Task: estimate the r2SCANh result for scheelite O₄SrW (No. 88).
Answer: formation energy per atom -2.87 eV/atom
As measured, it has a formation enthalpy of -398.3 kcal/mol (298 K).

Q: What does Boltzmann equation in r2SCAN+U, with Mg's mass set to 91.2 give for MgMo₂O₄ (No. 227) (temperature: 300, mass of: Mg, mass: 91.2) (remark: without scattering by spins)?
A: The b-axis κL at 300 K (r2SCAN+U, phonon BTE, one element's mass altered) is 16.49 W/mK and the c-axis lattice thermal conductivity at 300 K from the Boltzmann transport equation in r2SCAN+U with the atomic mass of one element modified is 18.34 W/mK.

Task: estimate the r2SCAN+rVV10 result for the As₃Be₂Ge₂P (111̄) surface (No. 5).
Answer: surface formation energy 1.11 J m⁻²

Q: What does r2SCAN+U give for CrO₄Zr (No. 15) (remark: without scattering by spins)?
A: The BTE-calculated LTC along the a axis at 300 K using r2SCAN+U is 7.77 W/mK, the r2SCAN+U phonon thermal conductivity in the b direction at 300 K from the Boltzmann transport equation is 5.51 W/mK, the κph ∥ c (300 K, BTE, r2SCAN with Hubbard U) is 7.38 W/mK, the largest eigenvalue of κ_lat (r2SCAN+U, phonon BTE, T = 300 K) is 8.95 W/mK and the r2SCAN+U BTE mean phonon thermal conductivity at 300 K neglecting phonon-isotope scattering is 7.04 W/mK.